Computed values

At the r2SCAN+rVV10 level, the (001) surface of CuIn3P2S2 (P-4m2) shows a surface energy γ of 0.42 J m⁻².

According to r2SCAN, the orthorhombic CaO3 (111) surface (Aea2, orthorhombic) (remark: may be polar) has a surface energy γ of 0.97 J m⁻².

At the r2SCAN+rVV10 level, the monoclinic In3AsP2 (33-1) surface (Cc, monoclinic) shows a surface energy γ of 0.79 J m⁻².

According to r2SCAN, the (210) surface of UNi4Zn (F-43m) has a surface energy γ of 2.03 J m⁻².

According to r2SCAN, the hexagonal CeNiGe (0001) surface (P63/mmc, hexagonal) has a surface energy γ of 1.38 J m⁻².

At the r2SCAN level, the monoclinic SrPd3Bi2 (100) surface (C2/m, monoclinic) shows a surface energy γ of 0.59 J m⁻².

According to r2SCAN, the orthorhombic PrGeSi (015) surface (Imma, orthorhombic) has a surface energy γ of 0.56 J m⁻².

At the r2SCAN level, the quadruple perovskite NaMn7O12 (310) surface (Im-3, cubic) shows a surface energy γ of 1.21 J m⁻².

According to r2SCAN, the (0001) surface of Rh2Ge3 (P63/mmc) has a surface energy γ of 0.99 J m⁻².

According to r2SCAN, the monoclinic Bi11SbF36 (100) surface (C2, monoclinic) has a surface energy γ of 0.45 J m⁻².

At the r2SCAN level, the (112) surface of Zn8GeSi7Sb16 (I-4) shows a surface energy γ of 0.68 J m⁻².

According to r2SCAN, the cubic LiPdPt6 (211) surface (Fm-3m, cubic) has a surface energy γ of 1.90 J m⁻².

At the r2SCAN+rVV10 level, the orthorhombic Ho3AlC3 (210) surface (Pmma, orthorhombic) shows a surface energy γ of 1.32 J m⁻².

At the r2SCAN+rVV10 level, the triclinic SbPO2F6 (001) surface (P-1, triclinic) shows a surface energy γ of 0.12 J m⁻².

At the r2SCAN level, the triclinic Pd13B2 (10-1) surface (P-1, triclinic) shows a surface energy γ of 1.75 J m⁻².

At the r2SCAN level, the monoclinic Cu16Cd7ZnSi8S32 (110) surface (Cm, monoclinic) shows a surface energy γ of 0.33 J m⁻².